Simulation summary

Task: estimate the DFT-HSE06 result for AgO4I (I-42m).
Answer: theoretical electronic band gap 1.65 eV
As measured, AgO4I (I41/a) has an optical gap of 1.69 eV (powder, direct, UV-vis diffuse reflectance).

Q: What does vdW-DF-cx give for Sr2HfTaO6 (P4/mmm, no. 123)?
A: The theoretical electronic band gap is 0.00 eV.

Q: What does DFT-PBE give for an atomically thin sheet of ZrSn2SSe5 (on the lattice of TiSn2SSe5) (remark: doubtful: the gap is so narrow that the bands may be crossed or inverted)?
A: The theoretical electronic band gap is 0.07 eV.

Task: estimate the DFT (LDA) result for Na2Ga2Se3Te (P3m1) (on the lattice of In2Ga2Se3Te).
Answer: theoretical electronic band gap 0.00 eV